reaction Mo((CH3)3CN)2(N(CH3)2)2* → Mo((CH3)3CN)(N(CH3)2)2* + (CH3)3CN* on Mo(110) precovered with 4.6 O per nm², surface cell area 1.75 nm² / harmonic transition-state theory on rev-vdW-DF2 (remark: this method missed its lab check on clean surfaces' barriers; may be too fast, as any rise to the separated fragments isn't counted) / log10 of the forward rate constant in s⁻¹ (200 °C): 7.5 / log10 of the forward rate constant in s⁻¹ (300 °C): 8.5 / log10 of the forward rate constant in s⁻¹ (400 °C): 9.2 / log10 of the reaction probability per collision from the gas (300 °C, if the layer doesn't block it): 0.0
decomposition of adsorbed RhO(CH₂CHCHCH₂) to adsorbed RhO and adsorbed CH₂CHCHCH₂ on the Rh(211) surface / harmonic transition-state theory on RPBE//rev-vdW-DF2 / log10 of the forward rate constant in s⁻¹ (200 °C): 10.5 / log10 of the forward rate constant in s⁻¹ (300 °C): 11.0 / log10 of the forward rate constant in s⁻¹ (400 °C): 11.4 / log10 of the backward rate constant in s⁻¹ (300 °C, per site at unit coverages): 5.3
the reaction cyclo[C(CH2CH3)(SiCl2)CHCHCHCH]* → cyclo[C(CH2CH3)(SiCl)CHCHCHCH]* + Cl* on Si-terminated CoSi2(111) / harmonic transition-state theory on rev-vdW-DF2 (remark: this method missed its lab check on barriers) / log10 of the forward rate constant in s⁻¹ (200 °C): 10.1 / log10 of the forward rate constant in s⁻¹ (300 °C): 10.7 / log10 of the forward rate constant in s⁻¹ (400 °C): 11.2 / log10 of the backward rate constant in s⁻¹ (300 °C, per site at unit coverages): 10.6
the reaction cyclo[C(CH2CH3)CH2CHCHCHCH]* → PhEt* + H* on Ru(0001), PhEt: ethylbenzene / harmonic transition-state theory on optB88-vdW//rev-vdW-DF2 (remark: the same calculation in rev-vdW-DF2 missed its lab check on barriers) / log10 of the forward rate constant in s⁻¹ (200 °C): 9.3 / log10 of the forward rate constant in s⁻¹ (300 °C): 10.1 / log10 of the forward rate constant in s⁻¹ (400 °C): 10.7 / log10 of the backward rate constant in s⁻¹ (300 °C, per site at unit coverages): 3.3